{"compound": "alpha-Al2O3", "system": "F substitutional on O, charge state +1", "method": "r2SCAN", "shortest F–Al distance around F (×2) [Å]": 1.93, "spring constant along the F–Al axis for each of the 2 nearest Al atoms [eV/Å²]": 1.5, "d(F–Al) for the 3rd–4th nearest Al atoms [Å]": 2.18, "F–Al bond-stretching force constant k (3rd–4th closest Al atoms) [eV/Å²]": -1.7}
{"compound": "zinc-blende AlP", "system": "F substitutional on P, charge state +2, F relaxed off-center", "method": "HSE06", "distance r(F–Al) to the 2 nearest Al atoms adjacent to F or to its site before relaxation [Å]": 1.92, "F–Al stretching force constant for the 2 nearest Al atoms among the neighbors of F and of its initial site [eV/Å²]": 2.1, "F–Al distance (3rd to 4th nearest Al among the neighbors of F and of its initial site) [Å]": 3.48, "longitudinal spring constant between fluorine and its 3rd through 4th nearest aluminum atoms among the neighbors of its relaxed and initial positions [eV/Å²]": -0.4}